{"compound": "Na4Pa3UN8", "space_group": "R-3m, #166", "method": "r²SCAN", "size of the spin moment per uranium atom with spin-orbit interaction included [μB]": 0.83}
{"compound": "K2TlInTe4", "space_group": "I-42m, #121", "method": "r2SCAN+rVV10", "formation energy [eV atom⁻¹]": -0.8}
{"compound": "Tl5Se2I", "space_group": "I4/mcm, #140", "method": "r2SCAN+rVV10", "electron occupation of the 6s subshell per thallium atom": 1.8, "barycentre of the filled part of the Tl 6s band referenced to the valence band edge Ev [eV]": -5.00, "electron occupation of the 6p subshell per thallium atom": 1.1, "electron occupation of the 4p subshell per selenium atom": 4.5, "barycentre of the filled part of the Se 4p band referenced to the valence band edge Ev [eV]": -2.03, "electron occupation of the 5p subshell per iodine atom": 5.1}
{"compound": "Rh2PtIn3", "space_group": "P-3m1, #164", "method": "r²SCAN", "CIELAB lightness L*": 71, "CIELAB a*": 6, "color parameter b*": 4, "C*": 7}